Calculated properties

bare tetragonal W2N(001), of the β-Mo2N type versus amorphous SiO2 with 4.1 OH per nm², initial uptake of tricarbonyl(trimethylenemethane)ruthenium with no inhibitor, precursor at 10 Pa / transition-state theory on optB88-vdW//r2SCAN+rVV10 (no better than guessing on published processes) (remark: r2SCAN+rVV10 missed its lab check on sticking probabilities; first steps on ideal surfaces, not a film's selectivity; one patch of a glass that a learned potential made; the limits are for a further step that takes 1 s or no time; the reference surface relaxed to a lower form; the slab has a lower form; this approach missed its lab check on selectivity; uptake on W2N(001) may be too high) / lower limit of log10 of the uptake rate on W2N(001) over that on SiO2 at 250 °C 4.7 / lower limit of log10 of the uptake rate on W2N(001) over that on SiO2 at 350 °C 4.8 / upper limit of the base-10 logarithm of the uptake rate on W2N(001) relative to SiO2 at 250 °C 6.9 / upper limit of the base-10 logarithm of the uptake rate on W2N(001) relative to SiO2 at 350 °C 8.7